With HSE, we obtain for Hg3Ti5Br10 in P3m1 a calculated smallest direct gap of 0.95 eV and a calculated electronic band gap E_g with SOC included of 0.00 eV.